DFT results

GLLB-SC run on trigonal HfSn₂S₅Se in P3m1, #156 finished: average electron effective mass = 0.49 m0
PBE run on sinoite (Si₂N₂O) finished: average electron effective mass = 0.47 m0
PBE+D3(BJ) run on AlB3As4 in P-6m2 finished: average electron effective mass = 0.31 m0
MS2 run on triclinic CrSr₂N₃ in P1̄, #2, at 3 GPa finished: average electron effective mass = 1.09 m0
LDA run on trigonal Cd₆S₅Se in P3m1, #156 finished: average electron effective mass = 0.09 m0
r²SCAN run on 3R-RhCuO₂, -1.6% uniaxial strain along [1-100] (remark: doubtful) finished: average electron effective mass = 0.55 m0
PBEsol run on PbSe, 2D slab, +2.4% biaxial strain in its plane finished: average electron effective mass = 0.12 m0
PBE run on rhombohedral HgPb₂B₂O₆ in R3̄m, #166 finished: average electron effective mass = 0.40 m0
vdW-DF-C09 run on monoclinic Al₂Ga₄P₅Sb in Cm, #8, +0.8% biaxial strain in the (010) plane finished: average electron effective mass = 0.34 m0
r²SCAN run on Y3Sc4N7 in C2/m, C2/m order with 48% unlike pairs (remark: doubtful) finished: average electron effective mass = 0.23 m0
PBEsol run on orthorhombic ordered Sn₁.₅Ge₀.₅SiN₄ in Imm2, #44, -0.8% biaxial strain in the (010) plane finished: average electron effective mass = 0.20 m0
LAK run on LaLuSc2O6 in P-3m1, +0.5% biaxial strain in the (0001) plane finished: average electron effective mass = 0.95 m0
PBE+D3 run on Cd4ZnSe5 in Imm2 finished: average electron effective mass = 0.06 m0
r2SCAN+D4 run on orthorhombic ordered CsTlBr₁.₅Cl₁.₅ in Fmm2, #42 finished: average electron effective mass = 0.28 m0
PBE run on CsRbTeI6 in F-43m, +3% uniaxial strain along [001] finished: average electron effective mass = 0.32 m0
BLYP run on trigonal ordered MgS₀.₅Se₀.₅ in P3m1, #156, at 2 GPa finished: average electron effective mass = 0.23 m0
r²SCAN run on monoclinic Zn₂Mg₅O₇ in C2/m, #12 finished: average electron effective mass = 0.34 m0
RPBE run on otavite (CdCO₃) finished: average electron effective mass = 0.58 m0
PBEsol+U run on HfZr3O8 in C222 finished: average electron effective mass = 0.62 m0
PBE+D3(BJ) run on cinnabar (HgS) in P3221, -2.25% biaxial strain in the (10-10) plane, other dimensions held finished: average electron effective mass = 0.67 m0 [measured: unstrained HgS (zinc blende, F-43m): electron mass = 0.05 m_e]
LDA run on rhombohedral ordered Sc₀.₄In₀.₂Al₀.₄N in R3̄m, #166 finished: average electron effective mass = 0.39 m0
PBE run on tetragonal Zr₂PbBaO₆ in P4/mmm, #123, +1.5% uniaxial strain along [110] finished: average electron effective mass = 0.47 m0
PBEsol run on Suzuki phase MgLi₆F₈, -1% biaxial strain in the (110) plane finished: average electron effective mass = 0.74 m0
rev-vdW-DF2 run on Ge2In2O5 in P-3m1, on the lattice of Ge2Ga2O5 (remark: doubtful) finished: average electron effective mass = 0.20 m0
GFN1-xTB (tight binding) run on orthorhombic ordered W₀.₂₅Mo₀.₇₅S₂ in Pmm2, #25, -0.75% biaxial strain in the (010) plane (remark: doubtful: it relaxed to a cell whose proportions differ from the given one's by over 8%) finished: average electron effective mass = 0.86 m0
PBE+rVV10L run on Sr2ZrTiO6 in Amm2 (remark: doubtful) finished: average electron effective mass = 1.63 m0
PBEsol run on hexagonal ordered BiIn₀.₅Ga₀.₅O₃ in P6̄m2, #187, at 4.5 GPa finished: average electron effective mass = 0.38 m0
rSCAN run on rhombohedral Sr₂NF in R3̄m, #166 finished: average electron effective mass = 0.36 m0
PBE+D3(BJ) run on monoclinic ordered InTe₀.₅Se₀.₅ in Cm, #8 (remark: doubtful: the gap is so narrow that the bands may be inverted) finished: average electron effective mass = 0.06 m0
PBEsol run on orthorhombic TiSnO₃ in Amm2, #38 finished: average electron effective mass = 0.97 m0
PBEsol run on rhombohedral NbKO₃ in R3m, #160 finished: average electron effective mass = 0.89 m0
PBEsol run on tetragonal HgRb₂F₄ in I4/mmm, #139, at 1.5 GPa finished: average electron effective mass = 0.60 m0